transition-state theory on rev-vdW-DF2//r2SCAN+rVV10 run on Si(100)-(2×1):NH2,H (one pair per dimer, NH2 confined to one side of the dimer row), reaction Si-H* + Ru(tmm)(CO)3 → Si-Ru(CO)3(tmm·H)* (Ru(tmm)(CO)3 = tricarbonyl(trimethylenemethane)ruthenium) at a full inhibitor layer of butanethiol (bound by BuSH + NH2* → C4H9S* + NH3; 3.4 per nm²), cell footprint 1.18 nm², gas pressure set to 10 Pa (remark: not checked against measurements; an unconfirmed saddle; with estimated vibrations) finished: Arrhenius activation energy referenced to the adsorbed state at 250 °C = 1.65 eV, log10 of the surface reaction rate constant relative to the adsorbed state, k in s⁻¹, T = 250 °C = -3.6, lg(k_rev/s⁻¹), T = 250 °C = 4.7, log10 of forward reaction events per site per second at 250 °C, disregarding the reverse reaction = -14.1
transition-state theory on ωB97M-V//r2SCAN+rVV10 run on amorphous Al2O3 with 7.2 OH per nm², carrying the product of O-H* + Ru(acac)2(CO)2 → O-Ru(acac)(CO)2* + Hacac, reaction Ru(acac)(CO)2* + H2 → RuH(CO)2* + Hacac, cell footprint 2.22 nm², gas pressure set to 10 Pa (remark: not checked against measurements; one patch of a glass that a learned potential made; the slab has a lower form) finished: Arrhenius activation energy referenced to the adsorbed state at 250 °C = 1.07 eV, log10 of the surface reaction rate constant relative to the adsorbed state, k in s⁻¹, T = 250 °C = 2.5, lg(k_rev/s⁻¹), T = 250 °C = 5.0, −k_B d ln k_des/d(1/T) of the gaseous product at 250 °C = 1.01 eV, log10 of the first-order rate constant for desorption of the gaseous product in s⁻¹ at 250 °C = 8.7, log10 of the reaction probability at 250 °C = -5.3
transition-state theory on optB88-vdW//r2SCAN+rVV10 run on dehydrated amorphous SiO2 with 1.4 free OH groups per nm² and strained, exposed Si atoms, reaction Ru(EtCp)2 → RuC14H17* + H* (Ru(EtCp)2 = bis(ethylcyclopentadienyl)ruthenium) at a full inhibitor layer of aniline (bound by aniline → C6H6N* + H*; 1.4 per nm²), cell footprint 1.45 nm², gas pressure set to 10 Pa (remark: not checked against measurements; one patch of a glass that a learned potential made; the slab has a lower form; with estimated vibrations) finished: Arrhenius activation energy referenced to the adsorbed state at 250 °C = 2.35 eV, log10 of the surface reaction rate constant relative to the adsorbed state, k in s⁻¹, T = 250 °C = -11.5, lg(k_rev/s⁻¹), T = 250 °C = 3.4, log10 of forward reaction events per site per second at 250 °C, disregarding the reverse reaction = -15.0
transition-state theory on r2SCAN+rVV10 run on pristine Cu(111), reaction Ru(chd)(CO)3 → Ru(CO)3* + chd* (Ru(chd)(CO)3 = tricarbonyl(1,3-cyclohexadiene)ruthenium) at a full inhibitor layer of pyridine (bound by pyridine → C5H4N* + ½ H2; 4.7 per nm²), less one molecule per cell,, cell footprint 1.48 nm², gas pressure set to 10 Pa (remark: not checked against measurements; from a constrained structure, not a true saddle; the inhibitors move aside, over an unknown barrier; with estimated vibrations) finished: Arrhenius activation energy referenced to the adsorbed state at 250 °C = 2.45 eV, log10(ν / s⁻¹) of the reaction out of the adsorbed state at 250 °C = 14.1, log10 of the surface reaction rate constant relative to the adsorbed state, k in s⁻¹, T = 250 °C = -9.5, lg(k_rev/s⁻¹), T = 250 °C = -10.8, log10 of the reaction probability at 250 °C = -22.2
transition-state theory on optB88-vdW//r2SCAN+rVV10 run on bare TiN(100) surface, reaction [C2H5S2]* + Ru(EtCp)2 → EtCp* + [C2H5S2]Ru(EtCp)* (Ru(EtCp)2 = bis(ethylcyclopentadienyl)ruthenium) at a full inhibitor layer of 1,2-ethanedithiol (bound by ethanedithiol → C2H5S2* + ½ H2; 3.4 per nm²), less one molecule per cell,, cell footprint 1.78 nm², gas pressure set to 10 Pa (remark: not checked against measurements; an unconfirmed saddle; other bonds change too; the reference layer relaxed to a lower form; with estimated vibrations) finished: Arrhenius activation energy referenced to the adsorbed state at 250 °C = 2.09 eV, log10 of the surface reaction rate constant relative to the adsorbed state, k in s⁻¹, T = 250 °C = -6.6, lg(k_rev/s⁻¹), T = 250 °C = 4.1, log10 of forward reaction events per site per second at 250 °C, disregarding the reverse reaction = -8.4
transition-state theory on optB88-vdW//r2SCAN+rVV10 run on β-Si3N4(0001) with Cl and NH coverages of 6.0 and 6.0 nm⁻², reaction Cl* + Hf(NMe2)4 → NMe2* + HfCl(NMe2)3 (Hf(NMe2)4 = tetrakis(dimethylamido)hafnium), cell footprint 1.50 nm², gas pressure set to 10 Pa (remark: r2SCAN+rVV10 missed its lab check on sticking probabilities) finished: Arrhenius activation energy referenced to the adsorbed state at 250 °C = 2.07 eV, log10 of the surface reaction rate constant relative to the adsorbed state, k in s⁻¹, T = 250 °C = -11.3, lg(k_rev/s⁻¹), T = 250 °C = -17.4, log10 of the reaction probability at 250 °C = -23.9
transition-state theory on optB88-vdW//r2SCAN+rVV10 run on a-HfO2 slab with 6.7 surface OH per nm², reaction O-H* + Y(MeCp)3 → O-Y(MeCp)2* + MeCpH (Y(MeCp)3 = tris(methylcyclopentadienyl)yttrium) at a full inhibitor layer of (dimethylamino)trimethylsilane (bound by SiMe3(NMe2) + H* → SiC3H9* + C2H7N; 2.5 per nm²), cell footprint 1.19 nm², gas pressure set to 10 Pa (remark: not checked against measurements; a surface atom is drawn up, over an unknown barrier; an unconfirmed saddle; one patch of a glass that a learned potential made; with estimated vibrations) finished: Arrhenius activation energy referenced to the adsorbed state at 250 °C = 2.24 eV, log10 of the surface reaction rate constant relative to the adsorbed state, k in s⁻¹, T = 250 °C = -10.5, lg(k_rev/s⁻¹), T = 250 °C = 7.0, log10 of the reaction probability at 250 °C = -18.1
transition-state theory on optB88-vdW//r2SCAN+rVV10 run on a-MoO3 with 4.1 OH/nm² (Mo native oxide model), reaction O-H* + MoO2Cl2 → O-MoO2Cl* + HCl at a full inhibitor layer of bis(dimethylamino)dimethylsilane (bound by SiMe2(NMe2)2 + H* → SiC4H12N* + C2H7N; 2.0 per nm²), less one molecule per cell,, cell footprint 1.46 nm², gas pressure set to 10 Pa (remark: not checked against measurements; one patch of a glass that a learned potential made; with estimated vibrations) finished: Arrhenius activation energy referenced to the adsorbed state at 400 °C = 0.35 eV, log10 of the surface reaction rate constant relative to the adsorbed state, k in s⁻¹, T = 400 °C = 9.4, lg(k_rev/s⁻¹), T = 400 °C = 9.7, log10 of the reaction probability at 400 °C = -1.8
transition-state theory on optB88-vdW//r2SCAN+rVV10 run on Ru(0001), with a quarter layer of O in hcp hollows (2×2), reaction Hf(OtBu)4 → C16H35HfO4* + H* (by C-H scission, on the surface's metal atoms; Hf(OtBu)4 = tetrakis(tert-butoxo)hafnium), 1.76 nm² cell, gas at 10 Pa (remark: r2SCAN+rVV10 missed its lab check on sticking probabilities; includes a rearrangement of the surface; with estimated vibrations) finished: Arrhenius activation energy referenced to the adsorbed state at 250 °C = 0.48 eV, log10 of the surface reaction rate constant relative to the adsorbed state, k in s⁻¹, T = 250 °C = 8.1
transition-state theory on optB88-vdW//r2SCAN+rVV10 run on amorphous WO3 with 4.1 OH per nm² (a model of tungsten's native oxide), reaction [C2H3O2]* + MoCl5 → Cl* + [C2H3O2]MoCl4 at a full inhibitor layer of acetic acid (bound by AcOH + OH* → C2H3O2* + H2O; 3.4 per nm²), less one molecule per cell,, 1.46 nm² cell, gas at 10 Pa (remark: not checked against measurements; from a constrained structure, not a true saddle; one patch of a glass that a learned potential made; with estimated vibrations) finished: Arrhenius activation energy referenced to the adsorbed state at 400 °C = 1.29 eV, log10 of the surface reaction rate constant relative to the adsorbed state, k in s⁻¹, T = 400 °C = 3.5, lg(k_rev/s⁻¹), T = 400 °C = 6.2, log10 of the reaction probability at 400 °C = -5.9
transition-state theory on optB88-vdW//r2SCAN+rVV10 run on hydroxylated (0001) surface of wurtzite ZnO with 5.6 bridging OH groups per nm², reaction [C4H9S]* + HfCl4 → Cl* + [C4H9S]HfCl3* at a full inhibitor layer of butanethiol (bound by BuSH + OH* → C4H9S* + H2O; 5.5 per nm²), cell footprint 1.44 nm², gas pressure set to 10 Pa (remark: not checked against measurements; from a constrained structure, not a true saddle; the polar slab has an unscreened field; the top may be a constrained point on the way into the layer; the top of the way in, as none of the reaction's own was located; with estimated vibrations) finished: Arrhenius activation energy referenced to the adsorbed state at 250 °C = 2.42 eV, log10 of the surface reaction rate constant relative to the adsorbed state, k in s⁻¹, T = 250 °C = -11.6, log10 of forward reaction events per site per second at 250 °C, disregarding the reverse reaction = -20.7
transition-state theory on r2SCAN+rVV10 run on bare W(110), reaction MoO2(acac)2 → C10H13MoO6* + H* (by C-H scission; MoO2(acac)2 = bis(acetylacetonato)dioxomolybdenum) at a full inhibitor layer of butanethiol (bound by BuSH → C4H9S* + ½ H2; 6.1 per nm²), less one molecule per cell,, 1.48 nm² cell, gas at 10 Pa (remark: not checked against measurements; an unconfirmed saddle; the reference layer relaxed to a lower form; with estimated vibrations) finished: Arrhenius activation energy referenced to the adsorbed state at 250 °C = 1.34 eV, log10(ν / s⁻¹) of the reaction out of the adsorbed state at 250 °C = 8.8, log10 of the surface reaction rate constant relative to the adsorbed state, k in s⁻¹, T = 250 °C = -4.2, lg(k_rev/s⁻¹), T = 250 °C = 7.7, log10 of the reaction probability at 250 °C = -14.9